When rhombohedral S (under 1 GPa pressure) is calculated with DFT (LDA), the lowest optical-branch frequency at the BZ center (negative for an imaginary mode) is 148.4 cm-1.

When AuBiAs (P213) is calculated with DFT (r2SCAN), the mean density of states in a window of roughly ±0.4 eV centred on EF is 0.417 states/eV per atom, the Hill shear modulus is 25.92 GPa, the Young's modulus (Voigt–Reuss–Hill average) is 70.51 GPa, the elastic stiffness coefficient c11 is 129.4 GPa, the elastic stiffness coefficient c12 is 61.49 GPa and the elastic stiffness coefficient c44 is 21.62 GPa.

When Ru9Ni (P-6m2) is calculated with DFT-PBEsol, the formation energy from the elements is 0.03 eV per atom.

When LuAuSSe (C2/m) is calculated with DFT-PBEsol, the me* is 0.14 m0.

We ran DFT (r2SCAN) on Ta5W3 (R32) (+2% strain applied along the [0001] axis) and found that its unit-cell edge length a is 7.314 Å, its lattice parameter c is 9.145 Å, its volumetric mass density is 17.12 g/cm^3, its mean NN distance is 2.675 Å, its shortest W–X distance (X in the first shell) is 2.604 Å and its distance from tungsten to the furthest atom in its first coordination sphere is 3.228 Å.

When Ti2FeCo2 (Immm) (+1% strain applied along the [001] axis) is calculated with EAM (force field), the energy relative to the unstrained structure is 0.627 meV atom⁻¹ and the uniaxial stress (+ tensile, − compressive) is 1.426 GPa.

We ran mBJ on cristobalite-type GeO2 (P41212) and found that its mh* (harmonic average over directions) is 3.617 m0.

We ran DFT (r2SCAN) on HfV3O6 (R-3) and found that its calculated E_gap is 1.28 eV.